| Compound | Symmetry | Theory | Remark | Magnetic moment [μB/atom] |
|---|---|---|---|---|
| Y6MoO12 | R-3, rhombohedral | r²SCAN | - | 0.0 |
| ThSiC2 | I-42d, tetragonal | r²SCAN | - | 0.0 |
| LuAcSe3 | Pnma, orthorhombic | r2SCAN+rVV10 | - | 0.0 |
| ThMn2 | P6/mmm, hexagonal | r2SCAN+rVV10 | - | 2.4 |
| La2Si2O7 (lanthanum disilicate) | P2_1/m, monoclinic | r²SCAN | - | 0.0 |
| Sr2Ag2O5 | P4_2/m, tetragonal | r²SCAN | the magnetic order is undecided | 0.1 |
| CoCrO3 | R3c, rhombohedral | r²SCAN | - | 0.6 |
| CoSe2 | P-3m1 | r2SCAN+rVV10 | - | 0.0 |
| SrPt2Si | P6_3/mmc, hexagonal | r²SCAN | - | 0.0 |
| Li3Ba4CuP4 | P6_3/mmc, hexagonal | r2SCAN+rVV10 | - | 0.0 |
| Co2MnSb | Cmcm, orthorhombic | r²SCAN | - | 1.8 |
| HgSc2S4 | Fd-3m | r2SCAN+rVV10 | - | 0.0 |
| Mn(AsF6)2 (manganese(II) hexafluoroarsenate) | P2_1, monoclinic | r2SCAN+U+rVV10 | the magnetic order is undecided | 0.3 |
| Ca4EuO(BO3)3 (europium calcium oxyborate) | Cm, monoclinic | r²SCAN | the magnetic order is undecided | 0.3 |
| YThCo10 | P6/mmm, hexagonal | r²SCAN | - | 1.2 |
| Hf9TiSnO21 | P-1, triclinic | r²SCAN | - | 0.0 |
| Ba2V2Te2O11 | P2_1/m, monoclinic | r²SCAN | - | 0.0 |
| Tc9Al8Ge10 | I4mm, tetragonal | r²SCAN | - | 0.0 |
| CaV2O6 (calcium metavanadate) | C2/m, monoclinic | r2SCAN+rVV10 | - | 0.0 |
| LaCuGe | P6_3/mmc, hexagonal | r²SCAN | - | 0.0 |
| Ti4CuAu3 | P4mm, tetragonal | r²SCAN | - | 0.0 |
| Zr2GaSi2Sb | Cmcm, orthorhombic | r²SCAN | - | 0.0 |
| GaMoO4 | C2/m | r²SCAN | - | 0.0 |
| Ag16PdTa14WO48 | R-3, rhombohedral | r2SCANh | - | 0.0 |